DFT results

According to SCAN, an isolated sheet of ordered GeTe0.5Se0.5 has an IP of 4.48 eV.
According to PET-OMAD-S (machine-learned potential), the (110) surface of chalcopyrite CdSnAs2 in I-42d (4.3 Å film) has a surface energy of 0.46 J m-2.
At the SCAN level, W2MoVO10 in Cm (remark: doubtful: it includes the strain energy of another functional's geometry) shows a heat of formation of -2.26 eV per atom.
At the SCAN level, a (11-20) slab of BeNaAs in P63/mmc (d_slab = 3.8 Å) shows an EA of 2.31 eV.
At the GGA-PBE level, a (10-11) slab of Ni4Pd in R-3m (d_slab = 8.9 Å) shows an average nearest-neighbor distance ⟨dNN⟩ of 2.442 angstrom, a distance between the top and bottom atomic planes of the slab of 7.847 angstrom and a shortest interatomic contact of 2.388 angstrom.
According to r²SCAN, a substitutional Y impurity at the Th site (Y_{Th}) in Ga2Th in P6/mmm (site fraction 1/8) (remark: doubtful) has a density of states within about 0.4 eV of the Fermi energy of 0.261 states/eV per atom.
According to PET-OMat-S (machine-learned potential), TaHfSi4 in Pmma has a cell volume per atom of 15.7 A^3/atom.
According to rSCAN, Ti2ZrHfO8 in Pmmm (remark: doubtful: it includes the strain energy of another functional's geometry) has an excess enthalpy over a mechanical mixture of Pmmm HfTiO4 and Pmmm ZrTiO4 of 0.456 meV/atom.
According to GGA-PBE, a neutral vacancy on the F sublattice (V_{F}) (next to 4 Cs and 2 Rb) in ordered Cs0.75Rb0.25F in Pm-3m (periodic cell with 32 atoms) has a computed maximum bandgap in the neighbourhood of the Fermi energy of 4.340 eV and a computed energy gap between occupied and unoccupied states of 0.000 eV.
According to PBE+D3(BJ), a neutral vacancy on the F sublattice (V_{F}) (site 4 of 4) in ordered Mg0.75Cd0.25F2 in P2/m (periodic cell with 24 atoms) (remark: doubtful) has a total spin magnetic moment of the cell of 0.000 μ_B and a highest spin magnetic moment among all atomic sites of 0.000 μ_B.
At the PBE+D3(BJ) level, InSbTe3 in R3m shows a lattice parameter along the a axis of 4.264 angstrom, a length of lattice vector c of 29.09 angstrom, a mass per unit volume of 6.735 g/cc, an average nearest-neighbor distance ⟨dNN⟩ of 2.976 angstrom and a mean interlayer d-spacing of 9.698 angstrom.
According to PBE+rVV10L, a (010) slab of SnPb5Se6 in C2/m (d_slab = 12.9 Å) (remark: doubtful: it includes the strain energy of another functional's geometry) has a surface energy of 0.45 J m-2.
According to GGA-PBEsol, an isolated sheet of SnZrSe2S2 (remark: doubtful: it includes the strain energy of another functional's geometry) has a mixing enthalpy ΔH_mix with respect to ZrSnSe4 and ZrSnS4 in the same 2D structure of 15.63 meV/atom.
According to GGA-PBE, a (100) slab of CrB-type yttrium monosilicide in Cmcm (d_slab = 4.3 Å) has a work function φ of 3.62 eV.
According to MACE-MPA-0 (machine-learned potential), a substitutional Sn impurity at the Sb site (Sn_{Sb}) in ordered Al0.75In0.25Sb in P-43m (site fraction 1/16) has a substitution energy of 0.64 eV.
At the GFN1-xTB (tight binding) level, a neutral O interstitial in SiC in P3m1 (40-atom cell) shows a computed maximum bandgap in the neighbourhood of the Fermi energy of 1.990 eV and a computed energy gap between occupied and unoccupied states of 1.990 eV. Measurements on undoped SiC (6H, P63mc) find a band gap of 3.02 eV (0 K, indirect).